| crystal | case | theory | remark | result |
|---|---|---|---|---|
| the reaction NH* + O* → OH* + N* on Al/Co-terminated CoAl(110) | - | optB88-vdW//rev-vdW-DF2 | not checked against measurements | reaction energy (each species adsorbed separately) 0.56 eV |
| surface reaction CHNH_ads → HCN_ads + H_ads on C54-type TiSi2(131) terminated by both Si and Ti atoms (axis convention a < b < c) | - | rev-vdW-DF2 | not checked against measurements; the surface itself rearranges | reaction energy (each species adsorbed separately) 0.35 eV |
| amorphous Ta2O5 surface bearing 4.7 OH groups per nm² | reaction O-H* + Ru(acac)2(CO)2 → O-Ru(acac)(CO)2* + Hacac (Ru(acac)2(CO)2 = bis(acetylacetonato)dicarbonylruthenium), A = 1.27 nm² per cell | ωB97M-V//r²SCAN+rVV10 | not checked against measurements; one patch of a glass that a learned potential made; the slab has a lower form | reaction energy (from the separated reactants to the adsorbed products) -0.77 eV; reaction energy (from the separated reactants to the separated products) -0.57 eV; desorption energy of the gaseous product 0.19 eV |
| formation of surface-bound ethylcyclopentadienyl and SiI3 from adsorbed cyclo[C(CH2CH3)(SiI3)CHCHCHCH] on the Si termination of CoSi2(111) | - | RPBE//rev-vdW-DF2 | not checked against measurements | reaction energy (each species adsorbed separately) -0.63 eV |